Calculated properties

Calculations on beta-ZrSi in Cmcm, orthorhombic (uniaxially strained by -1.2% along [010]) with DFT (r2SCAN) yield a wavenumber of the lowest-lying optical phonon at the Brillouin zone centre (negative if imaginary) of 159.4 cm⁻¹.
With vdW-DF3-opt1, we obtain for Ag2 Si1 in P4/nmm, tetragonal a wavenumber of the lowest-lying optical phonon at the Brillouin zone centre (negative if imaginary) of 23.03 cm⁻¹.